Computed values

Within HSEsol, an As_Si-As_Si pair in diamond cubic Si (in its lowest form at each charge) (remark: the pair may not be bound) is found to have a lowest principal value of the elastic dipole (positive if it expands the crystal) (charge +2, Fermi level at the valence band top) of 3.1 eV, a middle principal value of the elastic dipole (positive if it expands the crystal) (charge +2, Fermi level at the valence band top) of 3.1 eV and a highest principal value of the elastic dipole (positive if it expands the crystal) (charge +2, Fermi level at the valence band top) of 3.4 eV.
Within optB88-vdW//r2SCAN+rVV10, the reaction O-[C4H12NSi]* + Ru(EtCp)(dmpd) → O-Ru(EtCp)* + [C4H12NSi]dmpd (Ru(EtCp)(dmpd) = (2,4-dimethylpentadienyl)(ethylcyclopentadienyl)ruthenium) at a full inhibitor layer of bis(dimethylamino)dimethylsilane (bound by SiMe2(NMe2)2 + H* → SiC4H12N* + C2H7N; 2.1 per nm²), less one molecule per cell, on amorphous SiO₂ surface with an OH density of 4.1 nm⁻² (1.45 nm² cell) (remark: not checked against measurements; from a constrained structure, not a true saddle; one patch of a glass that a learned potential made; the reference layer relaxed to a lower form; the slab has a lower form) is found to have a transition-state energy (relative to the separated reactants) of 2.54 eV and an activation barrier (from the adsorbed state) of 3.73 eV.
Within harmonic transition-state theory on r2SCAN+rVV10//rev-vdW-DF2, the Langmuir–Hinshelwood step HCOOH* + O* → HCOO* + OH* on the (110) surface of Mo precovered with 10.7 O per nm² (1.12 nm² cell) (remark: the same calculation in rev-vdW-DF2 missed its lab check on clean surfaces' barriers; the layer rearranges into a lower form than its reference; the layer has a lower arrangement that the search missed) is found to have a log10 of the forward rate constant in s⁻¹ (200 °C, per site at unit coverages) of 10.7, a log10 of the forward rate constant in s⁻¹ (300 °C, per site at unit coverages) of 11.1 and a log10 of the forward rate constant in s⁻¹ (400 °C, per site at unit coverages) of 11.5.
Within PBEsol + Kubo-Greenwood, randomly placed interstitial H atoms in NiSi2 in Fm-3m (2.9 per 100 lattice sites, atoms at rest, averaged over directions) (remark: not checked against measurements; over 15% unsure, as the sampled cells differ; the extrapolation to zero broadening is over 20% unsure; unreliable and perhaps mostly an artifact, as the method gives even the perfect crystal a sizable resistivity) is found to have a residual resistivity of 3.6 μΩ cm and a residual resistivity per defect concentration of 1.2 μΩ cm per % of sites.
Within LAK, Rh₅Ge₃ in Pbam (r2SCAN structure, axes c < a < b) is found to have a ballistic conductance per area (across the (111) plane) of 0.411 ×10¹⁵ S/m².
Within r2SCAN+rVV10//rev-vdW-DF2, iPr-dad adsorbed on Al/Ni-terminated NiAl(110) (iPr-dad: 1,4-diisopropyl-1,4-diazabutadiene) (remark: the same calculation in rev-vdW-DF2 missed its lab check) is found to have an adsorption energy (negative if bound) of -2.43 eV and a formation energy (against CH4(g), NH3(g) and H2(g)) of 6.97 eV.
An O atom (neighbours Ga at 1.85 Å (which has 4 O), Zn at 2.00 Å (4 O), In at 2.09 Å (6 O), Zn at 2.14 Å (5 O); 2.42 Å from the defect) at interstitial H (charge -1; as H on metal; nearest metals Zn at 1.6 Å, Zn at 1.7 Å, Ga at 2.5 Å, Ga at 2.8 Å and In at 3.5 Å) in amorphous InGaZnO4 was studied in r2SCAN (remark: not checked against measurements; a learned potential made the glass; usually not the lowest form at this charge; includes a lasting rearrangement of the glass; without the cell's charged background, about 0.2 eV higher per unit of positive charge; with the core hole its sign may differ), where its initial-state O 1s binding-energy shift (relative to its element's mean in the defect-free film) equals -0.14 eV and its initial-state O 1s binding-energy shift (relative to the same atom without the defect) equals -0.89 eV.
a T-phase (P42/nmc) Hf₀.₅Zr₀.₅O₂ (110) film with 6 layers of metal ions and vacuum on both sides (indexed on a 3.6 × 3.6 × 5.2 Å cell, Hf and Zr in alternate planes, with 1 × (3 O replaced by 2 N) on each face per 26 Å² cell) was studied in r2SCAN+rVV10 (remark: not checked against measurements; the film left that phase as it relaxed, and what it became depends on the search), where its effective coordination number in cation layer 1 (counted from the face with the higher vacuum level) equals 4.9, its effective coordination number in cation layer 2 (counted from the face with the higher vacuum level) equals 6.0, its effective coordination number in cation layer 3 (counted from the face with the higher vacuum level) equals 6.8, its effective coordination number in cation layer 4 (counted from the face with the higher vacuum level) equals 6.8, its effective coordination number in cation layer 5 (counted from the face with the higher vacuum level) equals 6.0 and its effective coordination number in cation layer 6 (counted from the face with the higher vacuum level) equals 4.9.
Within CCSD(T)//PBE0-D3(BJ), the gas-phase reaction Pt(CO)3(PF3) → Pt(CO)2(PF3) + CO (remark: not checked against measurements) is found to have a bond dissociation enthalpy at 298 K of 58.5 kJ/mol.
the B2 adsorbate on Ru(0001) was studied in rev-vdW-DF2, where its net Bader charge on the adsorbate equals -0.15 e, its work function change on adsorption (one adsorbate per 1.02 nm²) equals 0.09 eV and its highest harmonic wavenumber of the adsorbate equals 882 cm-1.
Within r2SCAN+rVV10, a vacuum-separated ZrO₂ (110) slab containing 8 cation planes and constructed from the non-centrosymmetric orthorhombic structure (space group Pca2_1) (polar axis c, with 4 H2O taken up on each face per 37 Å² cell) (remark: not checked against measurements) is found to have a spacing between cation layers 1 and 2 (counted from the surface, mean of both faces) of 1.621 Å, a spacing between cation layers 2 and 3 (counted from the surface, mean of both faces) of 2.030 Å, a spacing between cation layers 3 and 4 (counted from the surface, mean of both faces) of 1.624 Å and a spacing between cation layers 4 and 5 (counted from the surface, mean of both faces) of 2.038 Å.
double hexagonal close-packed La (r2SCAN structure) was studied in r2SCAN + Boltzmann transport with a constant mean free path (remark: this method missed its lab check; the structure isn't fully relaxed; the lattice has imaginary phonons at 295 K in one or more functionals), where its apparent carrier density from the size of the mean Hall coefficient at 295 K equals 2.04 ×10²² cm⁻³ and its Hall mobility at 295 K per nm of mean free path equals 2.45 cm²/(V s).